Calculated properties

We ran RPBE on monoclinic hafnium oxide (P2<sub>1</sub>/c) (baddeleyite form with β = 100° and a < b < c, stretched by the same strain in all directions in the (100) plane, thickness unconstrained) and found that its mean in-plane true stress (at 3.2% biaxial strain) is 8.08 GPa and its mean in-plane true stress (at 4% biaxial strain) is -7.61 GPa.

We ran RPBE//rev-vdW-DF2 on WCl2 (Cmce) (remark: not checked against measurements) and found that its harmonic enthalpy of formation at 298 K (from solid W and Cl2 gas at 1 bar) is -0.659 eV/atom.